Simulation summary

Q: What does EAM (force field) give for Fe3Pd8 [C2/m]?
A: The Hill shear modulus is 55.68 GPa, the Young's modulus E in the Hill approximation is 152.7 GPa, the VRH Poisson's ratio is 0.371, the polycrystalline P-wave velocity is 4.964 km s⁻¹, the transverse elastic wave velocity in the polycrystal is 2.246 km s⁻¹ and the Debye temperature Θ_D from the average sound velocity is 313.3 K.

Q: What does PET-OMat-S (machine-learned potential) give for TiNb2CrN4 [R3m]?
A: The elastic stiffness coefficient c44 is 152.6 GPa, the VRH Poisson's ratio is 0.317, the polycrystalline P-wave velocity is 7.872 km s⁻¹, the transverse elastic wave velocity in the polycrystal is 4.072 km s⁻¹ and the Debye temperature Θ_D from the average sound velocity is 628.3 K.

Q: What does PBEsol give for ordered ZnSe0.125Te0.875 [Pmm2]?
A: The electron band mass is 0.09 m_0.

Q: What does PBEsol give for Cs2LiVI6 [P-3m1] (+3% uniaxial strain along [0001])?
A: The calculated band gap E_g is 0.00 eV.

Q: What does B3PW91 give for HgPbSTe [R3m]?
A: The calculated minimum vertical band gap is 1.038 eV.

Task: estimate the PET-OMat-S (machine-learned potential) result for Ga4AlB3P8 [Pmm2].
Answer: enthalpy of formation -0.24 eV atom⁻¹

Q: What does PBEsol give for ordered K0.5Li0.5Sn2I5 [I422] (remark: doubtful)?
A: The electron band mass is 0.31 m_0.

Task: estimate the HSE06 result for Co3Au3Sn2 [P-4m2] (remark: doubtful: it includes the strain energy of another functional's geometry).
Answer: enthalpy of formation 0.05 eV atom⁻¹

Q: What does N12 give for AuCrTe2 [Cm] (on the lattice of AgCrTe2)?
A: The magnetization M is 0.00 Bohr magnetons per atom.

Q: What does MS2 give for AgAuIn2Te4 [I-42m] (remark: doubtful: it includes the strain energy of another functional's geometry)?
A: The enthalpy of formation is -0.21 eV atom⁻¹.

Task: estimate the HSE06 result for W2Sn3S3Se7 [P3m1].
Answer: density of states within about 0.4 eV of the Fermi energy 0.153 states/eV per atom

Task: estimate the MACE-MPA-0 (machine-learned potential) result for La2PdCdSb2O2 [P-4m2] (remark: without LO-TO splitting).
Answer: highest Γ-point phonon frequency 365 cm⁻¹

Task: estimate the HSE06 result for CsHgTlCl6 [P312].
Answer: lattice parameter a 6.913 Å, cell length c 7.761 Å, density ρ 3.880 g/cm^3, average nearest-neighbor distance 2.715 Å, smallest first-neighbour distance of mercury 2.689 Å and longest Hg bond length in the first coordination shell 2.689 Å

Task: estimate the r²SCAN result for Ba2AgAl2O6 [C2/m].
Answer: 589 nm reflectivity 10.84 %, real refractive index (589 nm) 1.977, extinction coefficient at 589 nm 0.082, real refractive index (193 nm) 2.058 and extinction coefficient at 193 nm 0.537

Q: What does r²SCAN give for lutetium scandate [R3m] (on the lattice of GaScO3)?
A: The calculated band gap E_g is 3.32 eV.

Q: What does PET-OMAD-S (machine-learned potential) give for Y6AsBi3Sb2 [C2]?
A: The mean atomic volume is 28.6 A^3/atom.